First-principles data

* HfZrCo4 [F-43m]: r2SCAN net magnetic moment 0.68 μB per atom